elementary step SiI$_2$N(CH$_3$)$_2$* → SiIN(CH$_3$)$_2$* + I* on the Si-terminated (210) surface of TiSi (cell with b < c < a); RPBE//rev-vdW-DF2; forward barrier E$_a$,fwd, referenced to the adsorbed reactant: 0.09 eV